RPBE//rev-vdW-DF2 predicts that PF3 adsorbed on Ni/Si-terminated NiSi(010) (axes b < a < c) (remark: the same calculation in rev-vdW-DF2 missed its lab check on binding energies) has an adsorption Gibbs free energy ΔG_ads(T, p) at T = 200 °C and p = 10 Pa, harmonic approximation of 0.76 eV, an adsorption Gibbs free energy ΔG_ads(T, p) at T = 300 °C and p = 10 Pa, harmonic approximation of 1.01 eV and an adsorption Gibbs free energy ΔG_ads(T, p) at T = 400 °C and p = 10 Pa, harmonic approximation of 1.25 eV.
r2SCAN+rVV10//rev-vdW-DF2 predicts that Al(N(CH3)2)F2(ads) on Al-terminated ZrAl3(110) in the D0₂₃ structure (remark: the same calculation in rev-vdW-DF2 missed its lab check on binding energies) has an adsorption Gibbs free energy ΔG_ads(T, p) at T = 200 °C and p = 10 Pa, harmonic approximation of -1.50 eV, an adsorption Gibbs free energy ΔG_ads(T, p) at T = 300 °C and p = 10 Pa, harmonic approximation of -1.21 eV and an adsorption Gibbs free energy ΔG_ads(T, p) at T = 400 °C and p = 10 Pa, harmonic approximation of -0.93 eV.
r2SCAN+rVV10//rev-vdW-DF2 gives CO2 adsorbate on Ni2Al3(10-11), Al-terminated (remark: the same calculation in rev-vdW-DF2 missed its lab check on binding energies) an adsorption Gibbs free energy ΔG_ads(T, p) at T = 200 °C and p = 10 Pa, harmonic approximation of -0.86 eV, an adsorption Gibbs free energy ΔG_ads(T, p) at T = 300 °C and p = 10 Pa, harmonic approximation of -0.60 eV and an adsorption Gibbs free energy ΔG_ads(T, p) at T = 400 °C and p = 10 Pa, harmonic approximation of -0.35 eV.
r2SCAN+rVV10//rev-vdW-DF2 predicts that adsorbed CH3NCCH2 on the Al/Cu-terminated (001) facet of the η2 phase of CuAl (lattice parameters a > c > b) (remark: the same calculation in rev-vdW-DF2 missed its lab check on binding energies) has an adsorption Gibbs free energy ΔG_ads(T, p) at T = 200 °C and p = 10 Pa, harmonic approximation of -1.40 eV, an adsorption Gibbs free energy ΔG_ads(T, p) at T = 300 °C and p = 10 Pa, harmonic approximation of -1.10 eV and an adsorption Gibbs free energy ΔG_ads(T, p) at T = 400 °C and p = 10 Pa, harmonic approximation of -0.80 eV.
r2SCAN+rVV10//rev-vdW-DF2 predicts that Al(dmap)I2 adsorbed on Al/Cu-terminated θ-CuAl2(101) (dmap: 1-dimethylamino-2-propoxide) (remark: the same calculation in rev-vdW-DF2 missed its lab check on binding energies; some starts fell apart, so it may be short-lived) has an adsorption Gibbs free energy ΔG_ads(T, p) at T = 200 °C and p = 10 Pa, harmonic approximation of -0.25 eV, an adsorption Gibbs free energy ΔG_ads(T, p) at T = 300 °C and p = 10 Pa, harmonic approximation of 0.05 eV and an adsorption Gibbs free energy ΔG_ads(T, p) at T = 400 °C and p = 10 Pa, harmonic approximation of 0.34 eV.